short-circuited Au(001)/PbZr0.5Ti0.5O3(001)/Au(001) capacitor with a tetragonal P4mm film, 17 cation planes thick, ending in (Zr,Ti)O2, ordered alloy, fcc Au strained to fit the film, abrupt single-domain model, planes counted from the interface that the polarization points away from / r2SCAN+rVV10 (remark: not checked against measurements) / average cation Bader charge in cation layer 7 2.47 e / average cation Bader charge in cation layer 8 1.40 e / average cation Bader charge in cation layer 9 2.47 e / average cation Bader charge in cation layer 10 1.40 e / average cation Bader charge in cation layer 11 2.47 e / average cation Bader charge in cation layer 12 1.40 e
short-circuited capacitor of tetragonal P4mm PbZr0.5Ti0.5O3(001) with Ni-terminated NiAl(001) electrodes, 16 cation planes thick, ending in (Zr,Ti)O2 below and PbO above, ordered alloy, CsCl-type NiAl strained to fit the film, abrupt single-domain model, polarized toward the top interface, planes counted from the interface that the polarization points away from / r2SCAN+rVV10 (remark: not checked against measurements) / average cation Bader charge in cation layer 7 2.46 e / average cation Bader charge in cation layer 8 1.40 e / average cation Bader charge in cation layer 9 2.46 e / average cation Bader charge in cation layer 10 1.40 e / average cation Bader charge in cation layer 11 2.46 e / average cation Bader charge in cation layer 12 1.40 e
Pca2_1 ZrO2(001) ferroelectric capacitor with RhAl(110) top and bottom electrodes in short circuit, 8 cation planes thick, CsCl-type RhAl strained to fit the film, abrupt single-domain model, polarization counted from cubic fluorite, polarized from bottom to top, with one O moved from the film's outermost layer into the electrode at the bottom interface, one per 80 Å², neutral cell, planes counted from the interface that the polarization points away from / r2SCAN+rVV10 (remark: not checked against measurements; the moved atom left the layer that it was put in) / average cation Bader charge in cation layer 7 2.67 e / average cation Bader charge in cation layer 8 2.42 e
wurtzite-type Zn0.67Mg0.33O(0001) capacitor with Zr-terminated ZrN(111) electrodes at zero bias, 8 cation planes, ordered alloy with zigzag minority-cation chains, rock-salt ZrN in-plane strained to the film, monodomain, layers counted from the interface that P points away from / r2SCAN+rVV10 (remark: not checked against measurements; an interface reacted) / average cation Bader charge in cation layer 7 0.94 e / average cation Bader charge in cation layer 8 0.52 e
WSi2(110)/w-Al0.86Sc0.14N(0001)/WSi2(110) heterostructure under short-circuit boundary conditions, 8 cation planes thick, ordered alloy with zigzag chains of the rarer cation, tetragonal WSi2 strained to fit the film, abrupt single-domain model, planes counted from the interface that the polarization points away from / r2SCAN+rVV10 (remark: not checked against measurements; the electrode is strained by up to 7.7%; an electrode reconstructed) / average cation Bader charge in cation layer 7 2.32 e / average cation Bader charge in cation layer 8 2.19 e
Pca2_1 HfO2(001) ferroelectric capacitor with RhAl(110) top and bottom electrodes in short circuit, 8 cation planes thick, CsCl-type RhAl strained to fit the film, abrupt single-domain model, polarization counted from cubic fluorite, polarized from bottom to top, with one O moved from the film's outermost layer into the electrode at the top interface, one per 79 Å², neutral cell, planes counted from the interface that the polarization points away from / r2SCAN+rVV10 (remark: not checked against measurements; an electrode reconstructed) / average cation Bader charge in cation layer 7 2.65 e / average cation Bader charge in cation layer 8 2.35 e
ferroelectric Pca2_1 HfO2(001) film sandwiched between Hf-terminated HfN(111) electrodes under short-circuit conditions, 8 cation planes across the film, misfit taken up by straining the rock-salt HfN, abrupt single-domain approximation, P measured from cubic fluorite, planes indexed from the interface at the tail of P / r2SCAN+rVV10 (remark: not checked against measurements; the electrode is strained by up to 5.8%) / average cation Bader charge in cation layer 7 2.65 e / average cation Bader charge in cation layer 8 2.01 e
MFM capacitor at V = 0 (film: Pca21 HfO2 (001), both electrodes: Mo (110)), 8 cation planes thick, bcc Mo strained to fit the film, abrupt single-domain model, polarization counted from cubic fluorite, with 1/2 O added and 1/2 H added for each outermost cation at its top interface, polarized toward the top interface, planes counted from the interface that the polarization points away from / r2SCAN+rVV10 (remark: not checked against measurements) / average cation Bader charge in cation layer 7 2.65 e / average cation Bader charge in cation layer 8 2.50 e
MFM capacitor at V = 0 (film: Pca21 Hf0.5Zr0.5O2 (001), both electrodes: Cr (110)), 8 cation planes thick, ordered alloy, bcc Cr strained to fit the film, abrupt single-domain model, polarization counted from cubic fluorite, planes counted from the interface that the polarization points away from / r2SCAN+rVV10 (remark: not checked against measurements; the electrode is strained by up to 5.4%) / average cation Bader charge in cation layer 7 2.67 e / average cation Bader charge in cation layer 8 2.28 e
short-circuited Pt(001)/BaTiO3(001)/Pt(001) capacitor with a tetragonal P4mm film, 17-cation-layer film ending in BaO, fcc Pt coherently strained to the film, sharp interfaces, monodomain, La substituted for every outermost cation at the top interface, polarization directed away from the top interface, plane 1 at the interface the polarization points away from / r2SCAN+rVV10 (remark: not checked against measurements) / average cation Bader charge in cation layer 7 1.56 e / average cation Bader charge in cation layer 8 2.28 e / average cation Bader charge in cation layer 9 1.56 e / average cation Bader charge in cation layer 10 2.29 e / average cation Bader charge in cation layer 11 1.56 e / average cation Bader charge in cation layer 12 2.28 e
wurtzite Al0.67Sc0.33N(0001) thin-film capacitor with its top and bottom Mo(110) electrodes shorted together, 8 cation planes thick, ordered alloy with zigzag chains of the rarer cation, bcc Mo strained to fit the film, abrupt single-domain model, with Pt in place of the metal of the electrode's first plane at its top interface, polarized toward the top interface, planes counted from the interface that the polarization points away from / r2SCAN+rVV10 (remark: not checked against measurements; an electrode reconstructed) / average cation Bader charge in cation layer 7 2.22 e / average cation Bader charge in cation layer 8 2.17 e
wurtzite Al0.86Sc0.14N(0001) thin-film capacitor with its top and bottom Ni(111) electrodes shorted together, t = 8 cation layers, ordered zigzag chains of minority cations, fcc Ni strained to film, monodomain, abrupt interfaces, layers numbered along +P / r2SCAN+rVV10 (remark: not checked against measurements) / average cation Bader charge in cation layer 7 2.32 e / average cation Bader charge in cation layer 8 2.23 e